Calculated properties

r2SCAN gives Pt<sub>6</sub>FeMg (space group P4/mmm, #123) an unscreened plasma frequency of 5.26 eV, a Fermi velocity v<sub>F</sub> (rms) of 4.58 ×10⁵ m/s, a product of resistivity and mean free path of 8.95 ×10⁻¹⁶ Ω m², a minimum plasma energy ħω_p of 4.94 eV, a largest principal value of ω<sub>p</sub> of 5.41 eV and a ρ<sub>0λ</sub> along the best axis of 8.65 ×10⁻¹⁶ Ω m².